Computed values

- GeSe in Pnnm: TASK theoretical offset of the lowest direct gap above the band gap from the TASK meta-GGA 0.76 eV
- Ba$_{3}$Ti$_{3}$O$_{6}$(BO$_{3}$)$_{2}$ in P-62m: DFT-HSE06 formation enthalpy -3.07 eV atom⁻¹
- La$_{2}$LuV$_{3}$O$_{12}$ (lanthanum lutetium vanadium oxide) in C2/c: DFT-r2SCAN total magnetic moment per atom 0.00 μB/atom
- GeSiBr in P6$_{3}$/mmc, temperature: 300, bands: hse06, carriers: electrons, doping: 19: phonons at Γ and the response to a field (r²SCAN+rVV10) total (electronic + ionic) dielectric constant passed to AMSET 7.8, effective polar phonon frequency in energy units 16 meV